Calculations on the initial uptake of tricarbonyl(trimethylenemethane)ruthenium after the inhibitor trimethoxy(propyl)silane (100 Pa; a full layer wherever it stays) on MoO₃ (amorphous, OH: 4.1 nm⁻², Mo native oxide model) vs SiO₂ (amorphous, OH: 4.1 nm⁻²) (precursor partial pressure 10 Pa) with transition-state theory on HSE06-D3(BJ)//r²SCAN+rVV10 (no better than guessing on published processes) (remark: r2SCAN+rVV10 missed its lab check on sticking probabilities; first steps on ideal surfaces, not a film's selectivity; one patch of a glass that a learned potential made; the limits are for a further step that takes 1 s or no time; the reference surface relaxed to a lower form; the slab has a lower form; this approach missed its lab check on selectivity; uptake on oxidised Mo is rough) yield a lower limit of log10 of the uptake rate on oxidized Mo over that on SiO₂ at 250 °C of 1.4, a lower limit of log10 of the uptake rate on oxidized Mo over that on SiO₂ at 350 °C of -0.6, an upper bound on log10(rox-Mo/r_SiO₂) at 250 °C of 3.7 and an upper bound on log10(rox-Mo/r_SiO₂) at 350 °C of 6.1.